Computed values

Calculations on the Mn_Ga-V_N associate in wurtzite GaN (charge +2, spin 3/2, about Cs symmetry, nucleus: Ga with 4 N at 1.93 to 1.98 Å, 3.08 Å from the atom with the most spin, mean of 2 alike) with DFT-HSE06 (remark: may be spin-contaminated; the isotropic part lacks core polarization) yield a smallest-magnitude principal value of the ⁶⁹Ga hyperfine tensor of 12.9 MHz, a ⁶⁹Ga A-tensor eigenvalue of intermediate magnitude of 13.7 MHz and a largest-magnitude principal value of the ⁶⁹Ga hyperfine tensor of 17.3 MHz.